First-principles data

r²SCAN+rVV10 gives a free-standing (111) film of 5 cation layers cut from non-polar orthorhombic (Pbcn) Hf0.5Zr0.5O2 (indexed on a 4.9 × 5.7 × 5.2 Å cell, Hf and Zr in alternate planes, in-plane lattice relaxed, with areas as cut, bare) (remark: not checked against measurements; the film left that phase as it relaxed, and what it became depends on the search) an interlayer separation Δz between cation planes 1 and 2 (plane 1 at the surface, two-face average) of 3.497 Å and an interlayer separation Δz between cation planes 2 and 3 (plane 1 at the surface, two-face average) of 3.508 Å.